{"compound": "CuBS₂", "space_group": "P2₁", "method": "DFT-PBEsol", "polycrystalline shear wave velocity [km s⁻¹]": 3.236, "elastic-constant Debye temperature TD [K]": 433.2}
{"compound": "CsI₂Cl", "space_group": "R3̄m", "method": "DFT (r2SCAN)", "static dielectric constant ε0": 11.4}
{"compound": "Pt₃ZnGa₂", "space_group": "P4/mmm", "method": "hybrid DFT (HSE06)", "electronic density of states near the Fermi level (within about 0.2 eV) [states/eV per atom]": 0.240}
{"compound": "fluorite-type CrO₂", "method": "rSCAN", "remark": "doubtful: it includes the strain energy of another functional's geometry", "ΔEf [eV/atom]": -1.92, "measured": "CrO2 (P42/mnm): formation enthalpy -582 kJ/mol, or -2.01 eV/atom (298 K)"}